Computed values

r2SCAN run on NbAgGa2 (P4/mmm) finished: product of resistivity and electron mean free path along the c direction = 15.66 10⁻¹⁶ Ω m²
PBEsol run on RuCu2Al3 (P-3m1) finished: cell volume per atom = 13.0 A^3/atom
HSE06 run on In5GaAs6 (C222) finished: calculated band gap Eg = 0.51 eV
r2SCAN+rVV10 run on MnCr2SnO6 (R3) finished: formation enthalpy = -2.19 eV atom⁻¹